DFT results

r²SCAN+rVV10 run on HgCd3Se4 [P-43m, #215], Vac_{Hg}^0, Hg-rich limit finished: defect formation energy (no ionic relaxation) = 3.04 eV, total magnetic moment change ΔM = 0.0 μ_B
HSE06 run on NaMoSbO5 [P21/c, #14], (120) facet, terminated by O over O, Mo, Na, O, O and SbO, from the bulk band edges finished: conduction band minimum below the vacuum level = 3.39 eV